Computed values

ordered In0.5Al1.5O3 [#146], neutral native indium interstitial, 40 atoms per supercell, pure elements as reference by RPBE+D3 (remark: doubtful: it includes the strain energy of another functional's geometry) → formation energy 10.18 eV
FeTeS [Pmn21], (100) surface, 7.2 Å film by AM05 (remark: doubtful) → work function 4.71 eV
B3N2As [Cm] by DFT-PBEsol → calculated widest gap near the Fermi level 0.730 eV, calculated gap between filled and empty levels 0.730 eV
In2GaAs2Sb [#156], neutral antimony-on-gallium antisite defect (next to 3 As and 1 Sb), 36-atom simulation cell by DFT (LDA) → calculated gap between filled and empty levels 0.000 eV
ordered SnS0.25Se1.75, neutral vacant selenium site (site 7 of 7) in a sheet, 36 atoms per supercell, pure elements as reference by MACE-MPA-0 (machine-learned potential) → formation energy 1.04 eV
HfZr2TiO8 [#21] by MACE-MPA-0 (machine-learned potential) → formation energy -3.47 eV per atom
SnSi3 [Fmm2], (100) surface, 8.1 Å film, hydrogen-capped by DFT-PBE → calculated band gap 1.19 eV
Mo6AlPt [#200] by DFT-PBE → density of states within about 0.4 eV of the Fermi level 0.684 states/eV per atom
GdY5 [Amm2], (010) surface, 3.6 Å film by SevenNet-l3i5 (machine-learned potential) (remark: doubtful) → surface energy 0.79 J/m²
alpha-MoSi2 by WC → density of states within about 0.4 eV of the Fermi level 0.129 states/eV per atom
In6Te3Se2S [#8] by PBE+D3(BJ) → volume 28.0 Å³ per atom
RbGaF4, (100) film, about 7 Å thick (on the ordered crystal's own axes), with Cl for the outermost F by DFT-PBE → ionization energy 8.01 eV